When Cm2PoO2 (space group I4/mmm, tetragonal) is calculated with r2SCAN, the average Bader charge of Cm is 1.94 e, the mean Bader effective charge Q_B of Po is -1.19 e and the mean Bader effective charge Q_B of O is -1.34 e.